Computed values

We ran HSE06 on W substituting for Sc in thortveitite-type Sc2Ge2O7 (space group C2/m) (1 in 8) (remark: doubtful: two programs disagree under PBEsol) and found that its largest spin moment on one atom is 1.718 μB.
We ran SOGGA on a (1 1 0) slab of SrV3O8 (space group C2/m) (4.7 Å film) and found that its largest spin moment on one atom is 0.870 μB.
We ran r²SCAN on Se substituting for I (Se_I) in a sheet of SrHI (1 in 8) (remark: doubtful: two programs disagree under PBEsol) and found that its largest spin moment on one atom is 0.658 μB.
We ran GGA-PBEsol on MgMnSe2O8 (space group I-4m2) and found that its largest spin moment on one atom is 4.452 μB.
When ScVP2O8 (space group C2/m) is calculated with r²SCAN, the largest spin moment on one atom is 1.627 μB.
We ran HSE06 on SrMoF6 (space group C2) and found that its largest spin moment on one atom is 1.731 μB.
When NaCaCrH6 (space group F-43m) is calculated with vdW-DF, the largest spin moment on one atom is 2.729 μB.
We ran GGA-PBEsol on Gd3Au3Bi4 (space group I-43d) and found that its largest spin moment on one atom is 6.955 μB.
When a neutral vanadium-site vacancy (v_V) in K2BaMnV2O8 (space group P-3m1) (28-atom cell) is calculated with GGA-PBEsol (remark: doubtful: the result may have an error that comes from the set-up or the analysis), the largest spin moment on one atom is 2.572 μB.
When BaCu3O4 (space group Cmmm) is calculated with r2SCAN+D3(BJ)-ATM, the largest spin moment on one atom is 0.567 μB.
When Co2B2O5 (space group P-1) is calculated with GGA-PBEsol, the largest spin moment on one atom is 2.539 μB.
When a (001) film of MnO2 (about 10 Å thick, with S for the outermost O) is calculated with HSE06, the largest spin moment on one atom is 3.041 μB.
We ran TASK on ZrMoO4 (space group I41/amd) and found that its largest spin moment on one atom is 1.915 μB.
When Zn substituting for Fe (Zn_Fe) in FeF3 (space group I41/amd) (1 in 8) is calculated with HSE06, the largest spin moment on one atom is 4.356 μB.
We ran LDA on cubic perovskite TlMnCl3 (space group Pm-3m) and found that its largest spin moment on one atom is 4.400 μB. Measurements on TlMnCl3 (phase not stated) find an ordered moment of 4.7 μB (for Mn, 4.2 K, neutron diffraction).
We ran r²SCAN on a (10-10) slab of CoAlF6 (space group R-3) (7.2 Å film) and found that its largest spin moment on one atom is 3.212 μB.